Within ωB97X-D3(BJ), gaseous Hf(allyl)(NMe2)3⁺ (doublet, cation of: (allyl)tris(dimethylamido)hafnium) is found to have a lowest spin population (Hirshfeld) on an individual dimethylamide ligand of 0.04 and a maximum Hirshfeld spin population (α − β) of one N(CH₃)₂ fragment of 0.86.